First-principles data

We ran DFT-HSE06 on the (111) surface of ceria (CeO2) (Fm-3m) (12.5 Å film) and found that its surface energy γ is 0.8 J m-2. Experiment gives CeO2 (Fm-3m) a mean surface energy of 0.86 J/m² (surface enthalpy, hydrated surface, averaged over facets, calorimetry on nanoparticles).
We ran DFT (LDA) on Ga5Sb3Se3 (Pmm2, #25) and found that its atomic volume is 27 Å^3/atom.
We ran DFT-HSE06 on IrPt3Sb8 (R-3, #148) (remark: doubtful) and found that its mean density of states in a window of roughly ±0.4 eV centred on EF is 0.347 states/eV per atom.
When the (0001) surface plane of Ta3Mo4 (R-3m, #166) (thickness t = 13.0 Å) is calculated with r²SCAN+SOC, the mean density of states in a window of roughly ±0.2 eV centred on EF is 0.720 states/eV per atom.